First-principles data

Hg2Zn2S3Se (space group Pmm2, #25) (+1.6% uniaxial strain along [100]) was studied in Stillinger-Weber (force field), where its energy relative to the unstrained cell equals 1.444 meV/atom and its uniaxial stress, positive in tension equals 1.268 GPa. NbTaAl2N4O2 (space group P1, #1) was studied in HSE03, where its calculated smallest direct gap equals 3.819 eV. cubic perovskite ZrSrO3 (at 2.5 GPa) was studied in DFT (PBE), where its electron effective mass equals 0.50 m_e. Within DFT (PBE), rock-salt LaSe (remark: without LO-TO splitting) is found to have a highest zone-center phonon of 176 cm-1.